Within r2SCAN meta-GGA, OsSi (space group Pm-3m) is found to have a DOS_bulk(E$_F$) of 0.127 states/(eV atom).
Al$_3$Cu$_2$ (space group P$\bar{3}$m1, #164) was studied in RPBE on rescaled r2SCAN geometries, where its DOS_bulk(E$_F$) equals 0.274 states/(eV atom).
Within PBEsol on rescaled r2SCAN geometries, Al3Ir (space group P63/mmc) is found to have a DOS_bulk(E$_F$) of 0.249 states/(eV atom).
Within r2SCAN meta-GGA, ZrSi$_2$ (space group Cmcm, #63) is found to have a DOS_bulk(E$_F$) of 0.206 states/(eV atom).